First-principles data

| crystal | symmetry | case | functional | mean in-plane tensile surface stress [N/m] |
|---|---|---|---|---|
| Ga2Fe5B2 (100) | Cmce | terminated by Ga over 2 Fe | r2SCAN meta-GGA | 0.8 |
| CrTiP (10-10) | P-62m | terminated by Ti over P | r2SCAN meta-GGA | -0.5 |
| BaAg2SiSe4 | I-42m | (100) surface, ending in 2 Se over BaAg2Si | r2SCAN+rVV10 | 1.1 |
| Bi2Th (001) | P4/nmm | terminated by Bi over Th | r2SCAN+rVV10 | 1.4 |
| SnAu2Ho2 (001) | P42/mnm | terminated by a half layer of Sn over Au | r2SCAN meta-GGA | 0.7 |
| Al5Co6Fe (021) | Cmmm | terminated by a half layer of Al over Co, Al, Co, Al, Co and Fe | r2SCAN meta-GGA | 1.8 |
| CuGaTeSe | Cc | (010) surface, ending in Cu over GaTeSe | r2SCAN+rVV10 | 0.5 |
| D0a AlCu3 (010) | - | terminated by a half layer of Cu over CuAl | r2SCAN meta-GGA | 1.4 |
| Fe2YGe2 (001) | I4/mmm | terminated by a half layer of Y over Ge | r2SCAN meta-GGA | 1.8 |
| HgCu2SiSe3S (010) | Cm | terminated by Cu over Se | r2SCAN meta-GGA | 0.1 |
| Fe2Er2Si2C (001) | C2/m | terminated by Si over Fe | r2SCAN meta-GGA | 0.4 |
| Ag2SiO3 | P212121 | (001) surface, ending in Ag over O | r2SCAN meta-GGA | 0.1 |
| AlZn3Pt4 (101) | I4/mmm | terminated by a half layer of Zn over Pt, Zn, Pt and Al | r2SCAN meta-GGA | 2.7 |
| Pt2LaB (0001) | P6222 | terminated by a half layer of B over LaPt2 | r2SCAN meta-GGA | 0.4 |
| Al8Au5La2Si2 (170) | Cmmm | terminated by AlSi over Al | r2SCAN meta-GGA | -0.2 |
| La3BCCl3 | P21/m | (001) surface, ending in LaCl over Cl | r2SCAN meta-GGA | -0.3 |
| MnCr3Zr2 (001) | C2/m | terminated by a half layer of Mn over Zr | r2SCAN meta-GGA | 0.2 |
| Ni4U3Si4 (011) | Immm | terminated by a half layer of U over Ni and Si | r2SCAN meta-GGA | 0.5 |
| RuMgO4 (001) | P2/c | terminated by a half layer of O over a half layer of O, O, MgRu, O, O, O and O | r2SCAN meta-GGA | -0.4 |
| HgCs (010) | P-1 | terminated by Hg over Cs | r2SCAN meta-GGA | 0.1 |
| InPtSr (001) | Pnma | terminated by Sr over Pt | r2SCAN meta-GGA | 0.9 |
| Sc7C5 (10-2) | C2/m | terminated by C over C and Sc | r2SCAN meta-GGA | 0.4 |
| Cu2MnSiS4 | Pmn21 | (010) surface, ending in 2 S over 2 Cu | r2SCAN meta-GGA | 0.2 |
| cinnabar (HgS) | P3221 | (10-10) surface, ending in half a plane of S over Hg | r2SCAN+rVV10 | 0.1 |
| Ca2As (110) | I4/mmm | terminated by a half layer of Ca over CaAs | r2SCAN+rVV10 | 0.5 |
| SnNbTi (001) | Cmcm | terminated by SnNbTi over SnNbTi | r2SCAN meta-GGA | 2.1 |
| SrP15 (1-13) | P-1 | terminated by 3 P over a half layer of P, 2 P, P, 3 P, a half layer of P and Sr | r2SCAN+rVV10 | 0.1 |
| CuSi2P3 (100) | Imm2 | terminated by CuSi2P3 over CuSi2P3 | r2SCAN meta-GGA | 1.6 |
| Zn3BeSe4 | I-42m | (001) surface, ending in half a plane of Zn over 2 Se | r2SCAN meta-GGA | -0.2 |
| La4N2Se2S (20-1) | C2/m | terminated by a half layer of S over La | r2SCAN meta-GGA | 0.9 |
| ZnSm (110) | Pm-3m | terminated by ZnSm over ZnSm | r2SCAN meta-GGA | 1.1 |
| CrSr3N3 (10-11) | P63/m | terminated by Sr over Sr and N | r2SCAN meta-GGA | -0.1 |